{"formula": "Rh2Zn", "sg": "Cm", "xc": "r2SCAN", "44 component of the elastic stiffness tensor in Voigt notation [GPa]": 89.5, "55 component of the elastic stiffness tensor in Voigt notation [GPa]": 85.1, "66 component of the elastic stiffness tensor in Voigt notation [GPa]": 80.3, "15 component of the elastic stiffness tensor in Voigt notation [GPa]": -29.7, "25 component of the elastic stiffness tensor in Voigt notation [GPa]": 2.6, "35 component of the elastic stiffness tensor in Voigt notation [GPa]": 10.4}
{"formula": "Ag2Au3Zn3", "sg": "Immm", "xc": "r2SCAN", "11 component of the elastic stiffness tensor in Voigt notation [GPa]": 132, "12 component of the elastic stiffness tensor in Voigt notation [GPa]": 127, "13 component of the elastic stiffness tensor in Voigt notation [GPa]": 119, "22 component of the elastic stiffness tensor in Voigt notation [GPa]": 163, "23 component of the elastic stiffness tensor in Voigt notation [GPa]": 95.9, "33 component of the elastic stiffness tensor in Voigt notation [GPa]": 159}
{"formula": "Ca2MnCrO6", "sg": "P-1", "xc": "r²SCAN+U", "45 component of the elastic stiffness tensor in Voigt notation [GPa]": 1.0, "46 component of the elastic stiffness tensor in Voigt notation [GPa]": 0.6, "56 component of the elastic stiffness tensor in Voigt notation [GPa]": 3.4}
{"formula": "Ba2Ni9B6", "sg": "R-3c", "xc": "r2SCAN", "11 component of the elastic stiffness tensor in Voigt notation [GPa]": 200, "12 component of the elastic stiffness tensor in Voigt notation [GPa]": 150, "13 component of the elastic stiffness tensor in Voigt notation [GPa]": 73.1, "33 component of the elastic stiffness tensor in Voigt notation [GPa]": 398, "44 component of the elastic stiffness tensor in Voigt notation [GPa]": 58.4, "14 component of the elastic stiffness tensor in Voigt notation [GPa]": 4.5}
{"formula": "YSc2Se4", "sg": "P2/m", "xc": "r2SCAN", "46 component of the elastic stiffness tensor in Voigt notation [GPa]": 10.8}
{"formula": "YZr5O12", "sg": "P1", "xc": "r2SCAN", "44 component of the elastic stiffness tensor in Voigt notation [GPa]": 94.0, "55 component of the elastic stiffness tensor in Voigt notation [GPa]": 65.9, "66 component of the elastic stiffness tensor in Voigt notation [GPa]": 61.6, "14 component of the elastic stiffness tensor in Voigt notation [GPa]": 1.1, "15 component of the elastic stiffness tensor in Voigt notation [GPa]": -2.2, "16 component of the elastic stiffness tensor in Voigt notation [GPa]": -16.5}
{"formula": "SmPd2Si", "sg": "Pnma", "xc": "r2SCAN", "44 component of the elastic stiffness tensor in Voigt notation [GPa]": 38.9, "55 component of the elastic stiffness tensor in Voigt notation [GPa]": 59.7, "66 component of the elastic stiffness tensor in Voigt notation [GPa]": 41.5}
{"formula": "Ca6Zn5Al", "sg": "Cmmm", "xc": "r2SCAN", "44 component of the elastic stiffness tensor in Voigt notation [GPa]": 35.1, "55 component of the elastic stiffness tensor in Voigt notation [GPa]": 38.5, "66 component of the elastic stiffness tensor in Voigt notation [GPa]": 13.8}
{"formula": "SrCa3Ge2", "sg": "Pmc21", "xc": "r2SCAN", "44 component of the elastic stiffness tensor in Voigt notation [GPa]": 21.8, "55 component of the elastic stiffness tensor in Voigt notation [GPa]": 31.6, "66 component of the elastic stiffness tensor in Voigt notation [GPa]": 22.9}
{"formula": "KBaPSe4", "sg": "Pnma", "xc": "r²SCAN+rVV10", "44 component of the elastic stiffness tensor in Voigt notation [GPa]": 13.8, "55 component of the elastic stiffness tensor in Voigt notation [GPa]": 10.9, "66 component of the elastic stiffness tensor in Voigt notation [GPa]": 4.3}
{"formula": "Na4PuO4(OH)3·2H2O", "sg": "P-1", "xc": "r2SCAN", "11 component of the elastic stiffness tensor in Voigt notation [GPa]": 64.3, "12 component of the elastic stiffness tensor in Voigt notation [GPa]": 19.7, "13 component of the elastic stiffness tensor in Voigt notation [GPa]": 26.8, "22 component of the elastic stiffness tensor in Voigt notation [GPa]": 58.3, "23 component of the elastic stiffness tensor in Voigt notation [GPa]": 22.2, "33 component of the elastic stiffness tensor in Voigt notation [GPa]": 72.1}
{"formula": "BaV2SiO8", "sg": "C2/m", "xc": "r2SCAN", "46 component of the elastic stiffness tensor in Voigt notation [GPa]": -4.7}